DFT results

PBEsol run on one adsorbed Ti atom at a B-type step (triangular, {111}-like step face) on Ti(0001) (remark: functionals disagree on its spin) finished: first-neighbor distance to Ti at the foot of the step = 2.39 Å, magnitude of the Hirshfeld-partitioned spin moment at the step foot = 0.02 Bohr magnetons